Computed values

ordered RbI0.5Br1.5 (P42/nmc, tetragonal) was studied in r2SCAN+rVV10, where its volume equals 42 Å³ per atom.
Pd12CuBi3 intermetallic (P4/mmm, tetragonal) was studied in r2SCAN, where its volume equals 16 Å³ per atom.
Within r2SCAN, NiCuZnGa intermetallic (P4mm, tetragonal) is found to have a volume of 12 Å³ per atom.
C13H15NO4Zn (P-1) was studied in r2SCAN+rVV10, where its volume equals 9 Å³ per atom.
Within r2SCAN, Hf4IrPd3 (Pm) is found to have a volume of 18 Å³ per atom.
Cs2ZrI5Br (I4mm) was studied in r2SCAN+rVV10, where its volume equals 42 Å³ per atom.
CaEuRh2In4 intermetallic (Amm2, orthorhombic) was studied in r2SCAN, where its volume equals 23 Å³ per atom.
Ba2As2Te5 (P21) was studied in r2SCAN+rVV10, where its volume equals 35 Å³ per atom.